Computed values

the gas-phase dissociation SiMe3(dmae) → SiMe2(dmae) + CH3, dmae: 2-dimethylaminoethoxo | PBE0-D3(BJ)//ωB97X-D3(BJ) (remark: not checked against measurements) | dissociation energy at 0 K 3.77 eV
gaseous Co(CO)2(NO)(CNMe)⁻, doublet, anion of: dicarbonyl(methyl isocyanide)(nitrosyl)cobalt | ωB97X-D3(BJ) | min. Hirshfeld spin pop., single carbonyl ligand 0.07 | highest CO ligand spin population (Hirshfeld) 0.15 | Hirshfeld spin population on the nitrosyl ligand 1.40 | Hirshfeld spin population on the methyl isocyanide ligand 0.04